Cs2KLi3Se3O12 (Imm2)
functional: r²SCAN+D3(BJ)-ATM
energy of formation: -1.55 eV/atom

monoclinic Ni4PdFe(110) surface (C2/m), 6.4 Å film
functional: r²SCAN
density of states within about 0.2 eV of the Fermi level: 0.839 states/eV per atom
spin polarisation near the Fermi level: -64.68 %
largest spin moment on one atom: 3.264 μB

HfAu5Zn4 (P4/mmm)
functional: r²SCAN
energy of formation: -0.29 eV/atom

monoclinic ZnBaP(100) surface (C2/m), 11.4 Å film
functional: r²SCAN
ionization energy: 3.10 eV

cubic ZnAg4La (F-43m), strontium substitutional on lanthanum (Sr(La)), 1 in 4
functional: HSEsol
density of states within about 0.4 eV of the Fermi level: 0.402 states/eV per atom

hcp Co
functional: PBEsol+DMFT
largest lasting moment of a d shell in the paramagnet: 0.640 μB
largest instantaneous moment of a d shell: 1.583 μB

hexagonal Ag5Au(10-10) surface (P-62m), 4.3 Å film
functional: HSE06
remark: doubtful: it includes the strain energy of another functional's geometry
surface energy: 0.88 J/m2

tetragonal PdRuZr2 (P4/mmm)
functional: r²SCAN
lattice constant a: 3.254 Å
lattice constant c: 6.778 Å